Calculated properties

compound  case  theory  remark  log10 of the reverse rate constant in s⁻¹ (250 °C)
bare W(110) slab  reaction Hf(NMe2)4 → C8H23HfN4* + H* (by C-H scission; Hf(NMe2)4 = tetrakis(dimethylamido)hafnium) at a full inhibitor layer of methanesulfonic acid (bound by MeSO3H → CH3SO3* + ½ H2; 6.1 per nm²), less one molecule per cell,, at a gas pressure of 10 Pa, in a 1.48 nm² simulation cell  transition-state theory on optB88-vdW//r2SCAN+rVV10  not checked against measurements; a lower path may exist; a product has no bond to the surface, and might desorb; an unconfirmed saddle; the inhibitors move aside, over an unknown barrier; with estimated vibrations  1.6